Computed values

Formula  Space group  Case  observed  Method  Remark  Result
Al4 As4 Se1 Zn1  R3m, No. 160  -  -  SG4  -  calculated direct gap Eg,dir 1.498 eV
Sn2H2Cl4  P21/c  -  -  HSE06 hybrid DFT  -  calculated direct gap Eg,dir 4.362 eV; hole effective mass (harmonic mean over directions) 1.863 mₑ
C2H8IN  C2/m  at 3 GPa  -  DD-r2SCANH  -  calculated direct gap Eg,dir 7.287 eV
BeHg2ZnTe4  P-4m2  -  -  r2SCAN+rVV10+SOC  -  calculated direct gap Eg,dir 0.581 eV
Al3 As4 B1  Cm, No. 8  -  -  r2SCANh  -  calculated direct gap Eg,dir 1.696 eV
S5 Te1 Ti1 W2  Cm, No. 8  -  -  HSE06+D3  -  calculated direct gap Eg,dir 0.863 eV
Cd1 F6 Mg1 Na2  R3, No. 146  -  -  GW (G₀W₀@PBEsol)  -  calculated direct gap Eg,dir 8.069 eV
Al2PAs  R3m  -2.4% biaxial strain in the (10-10) plane, other dimensions held  -  DSH  -  calculated direct gap Eg,dir 2.967 eV
Br2 La2 Sn1  R-3m, No. 166  (0001) plane strained biaxially by +1%  -  HSE12  -  calculated direct gap Eg,dir 1.110 eV
C1 N6 O1  Pnma, No. 62  -  -  TASK  -  calculated direct gap Eg,dir 4.397 eV
Al3 Ga1 P7 Sc3  R3m, No. 160  -  -  GW (G₀W₀@PBEsol)  -  calculated direct gap Eg,dir 2.267 eV
C4H10Se  P21  at 3 GPa  -  mTASK  -  calculated direct gap Eg,dir 5.272 eV
RbCaCl3  P4/mbm  -  -  DFT (PBEsol)  -  calculated direct gap Eg,dir 5.301 eV
Ag3TlZrS4  P-43m  +0.5% biaxial strain in the (001) plane  -  DD-PBE0  -  calculated direct gap Eg,dir 3.663 eV
Sr2Nb2O7  Cmc21  -  band gap 3.9 eV (layered perovskite)  DD-RSH-CAM  -  calculated direct gap Eg,dir 5.696 eV
Be1 Cd3 S4  I-42m, No. 121  -1% [110] uniaxial strain  -  HSE06 hybrid DFT  -  calculated direct gap Eg,dir 2.701 eV; hole effective mass (harmonic mean over directions) 0.434 mₑ; strain-induced change in total energy 0.590 meV atom⁻¹; applied uniaxial stress (σ > 0 for tension) -0.738 GPa
Ag1 Al1 Mg1 Se3  Cm, No. 8  -3% [010] uniaxial strain  -  DFT-LDA  -  calculated direct gap Eg,dir 0.721 eV
AgC2N3  Cmcm  +1% uniaxial strain along [001]  -  r2SCAN meta-GGA  -  calculated direct gap Eg,dir 3.593 eV
TaOBr2I  C2/m  -  -  DFT-LDA  -  calculated direct gap Eg,dir 1.552 eV
Cd3 Mg3 S2 Se4  P3m1, No. 156  -1% [11-20] uniaxial strain  -  r2SCAN meta-GGA  -  calculated direct gap Eg,dir 1.746 eV
O8 Sn1 Sr1 V2  P-3m1, No. 164  -  -  HSEsol  doubtful: the cell's symmetry or starting geometry may have kept it from a lower structure  calculated direct gap Eg,dir 4.862 eV
Ni1 O6 S1 Sr1  P312, No. 149  (0001) plane strained biaxially by +0.5%  -  LAK  -  calculated direct gap Eg,dir 1.804 eV
F8 Tl1 V1  Amm2, No. 38  -  -  evGW0@r2SCAN  -  calculated direct gap Eg,dir 5.650 eV
pyrite-type ZnO2  -  +1.5% [111] uniaxial strain  -  DFT-LDA  -  calculated direct gap Eg,dir 2.476 eV
scheelite ZrGeO4  -  (001) plane strained biaxially by -0.5%  -  DFT (PBEsol)  -  calculated direct gap Eg,dir 4.095 eV
Te1 Zn1  -  -  band gap 2.3 eV (300 K), hole mass 0.65 m_e (zincblende)  HSE06 hybrid DFT  -  calculated direct gap Eg,dir 2.148 eV; hole effective mass (harmonic mean over directions) 0.231 mₑ
Pb4 S4 Sn1 Te1  I4mm, No. 107  +0.5% [100] uniaxial strain  -  HSE06 hybrid DFT  -  calculated direct gap Eg,dir 0.929 eV
Cl1 H1 S1 Ti1  R3m, No. 160  (0001) plane strained biaxially by -0.8%  -  DFT-LDA  -  calculated direct gap Eg,dir 1.440 eV
Al1 F6 In1 Pb1  P312, No. 149  -  -  MS2  -  calculated direct gap Eg,dir 3.347 eV
C3H6MoN2O6  P21/m, No. 11  under 1.5 GPa pressure  -  AK13  -  calculated direct gap Eg,dir 2.850 eV
Be2 S1 Te3 Zn2  R3m, No. 160  strained +1.12% in shear between [11-20] and [0001]  -  DFT-LDA  -  calculated direct gap Eg,dir 0.701 eV
Li6UO6  R-3m  -  -  DD-RSH-CAM  -  calculated direct gap Eg,dir 6.581 eV